DFT results

At the r²SCAN+rVV10 level, trigonal FeHfCl6 (space group #163) shows a formation energy from the elements of -1.80 eV atom⁻¹.